First-principles data

According to harmonic transition-state theory on RPBE//rev-vdW-DF2, the reaction Ru(EtCp)(dmpd)* → Ru(cyclo[C(CHCH3)CHCHCHCH])(dmpd)* + H* on Ru(0001) precovered with 0.6 (EtCp) per nm² (1.59 nm² cell, dmpd: 2,4-dimethylpentadienyl) (remark: may be too fast, as any rise to the separated fragments isn't counted; the reactant is unbound in this method, so this means little) has a log10 of the forward rate constant in s⁻¹ (200 °C) of 4.7, a log10 of the forward rate constant in s⁻¹ (300 °C) of 6.2 and a log10 of the forward rate constant in s⁻¹ (400 °C) of 7.3.
At the harmonic transition-state theory on RPBE//rev-vdW-DF2 level, Mo(CH2CHCH2)(CO)2* → Mo(CH2CHCH2)(CO)* + CO* on Mo(321) (remark: the saddle has no imaginary mode on a rigid slab) shows a log10 of the forward rate constant in s⁻¹ (200 °C) of 6.5, a log10 of the forward rate constant in s⁻¹ (300 °C) of 7.5, a log10 of the forward rate constant in s⁻¹ (400 °C) of 8.3 and a log10 of the backward rate constant in s⁻¹ (300 °C, per site at unit coverages) of 6.2.